Simulation summary

r2SCAN+rVV10 run on Ga2SnTe (space group I-42d) finished: lattice thermal conductivity along a at 300 K by the Boltzmann equation in r2SCAN = 9.76 W/(m K), lattice thermal conductivity along b at 300 K by the Boltzmann equation in r2SCAN = 9.76 W/(m K), lattice thermal conductivity along c at 300 K by the Boltzmann equation in r2SCAN = 8.48 W/(m K), free path beyond which half of the heat is carried at 300 K by the Boltzmann equation in r2SCAN = 150.8 nm, mean lattice thermal conductivity with one isotope of each element at 300 K by the Boltzmann equation in r2SCAN = 9.50 W/(m K), share of the heat-carrying phonons' scattering that is by four-phonon collisions at 300 K by the Boltzmann equation in r2SCAN = 13.1 %
r2SCAN+rVV10 run on Y₂PdSb₂ (space group No. 115) finished: bulk modulus = 81 GPa
rev-vdW-DF2 run on CaBe2N2 (space group I4/mcm) finished: energy of formation = -1.3 eV per atom
r2SCAN meta-GGA run on TbB₂C₂ (space group No. 127) finished: bulk modulus = 188 GPa
r2SCAN+rVV10 run on ordered In₁.₅Ga₀.₅O₃ (space group No. 148), (21-31) surface (remark: may be polar) finished: surface energy = 1.5 J/m²
r2SCAN meta-GGA run on LiSrTl₄ (space group No. 63), (010) surface finished: surface energy = 0.5 J/m²
r2SCAN meta-GGA run on Sr₂Zn₆Si₃ (space group No. 189) finished: net moment = 0.0 μB per atom
r2SCAN meta-GGA run on Ta₂S (space group No. 12) finished: energy of formation = -0.7 eV per atom
r2SCAN meta-GGA run on HgP (space group R-3m) finished: shear modulus = 14 GPa, Young's modulus = 36 GPa
r2SCAN meta-GGA run on AgCuCdSiTe₄ (space group No. 82) finished: energy of formation = -0.2 eV per atom
r2SCAN+rVV10 run on Ba₂RhCu (space group No. 194) finished: plasma frequency along a = 1.76 eV, plasma frequency along b = 1.76 eV, plasma frequency along c = 2.51 eV, highest plasma frequency of any direction = 2.51 eV
HSE06 hybrid DFT run on Cu₂WSe₄ (space group No. 121) finished: calculated least direct gap = 2.17 eV
r2SCAN meta-GGA run on YAuZn₁₁ (space group No. 12) finished: shear modulus = 52 GPa, Young's modulus = 132 GPa
optB86b-vdW run on CrB-type WB finished: net moment = 0.0 μB per atom
r2SCAN meta-GGA run on MnPdCr4S8 (space group F-43m) finished: calculated band gap = 0.0 eV
r2SCAN meta-GGA run on In₅SnSb₃Te (space group No. 1) finished: energy of formation = -0.2 eV per atom